Computed values

hexagonal TmFe2Al in P63/mmc
functional: DFT-r2SCAN
E<sub>f</sub>: -0.2 eV/atom

Ho<sub>2</sub>TaPt<sub>9</sub> in P4/mmm
functional: DFT-r2SCAN
E<sub>f</sub>: -1.0 eV/atom

Tm<sub>4</sub>Pt<sub>3</sub> in R-3
functional: DFT-r2SCAN
E<sub>f</sub>: -1.3 eV/atom

Ag<sub>16</sub>Cu<sub>8</sub>OsO<sub>4</sub>(PO<sub>4</sub>)<sub>7</sub> in P1
functional: r2SCANh
E<sub>f</sub>: -1.2 eV/atom

Hf<sub>7</sub>Sn<sub>8</sub>SiO<sub>32</sub> in Fmmm
functional: r2SCANh
E<sub>f</sub>: -2.7 eV/atom

Pd<sub>4</sub>GaGe<sub>3</sub> in Cm
functional: DFT-r2SCAN
E<sub>f</sub>: -0.4 eV/atom

Ti<sub>3</sub>Co<sub>4</sub>Zn in R-3m
functional: DFT-r2SCAN
E<sub>f</sub>: -0.4 eV/atom

PdTlAs in C2/m
functional: DFT-r2SCAN
E<sub>f</sub>: -0.2 eV/atom